{"formula": "stannite Cu₂HgSiTe₄", "xc": "HSE06 hybrid DFT", "calculated smallest valence-to-conduction band separation at the same k-point [eV]": 0.88}
{"formula": "CoBO₃", "sg": "#167", "xc": "HSE06 hybrid DFT", "calculated smallest valence-to-conduction band separation at the same k-point [eV]": 3.34}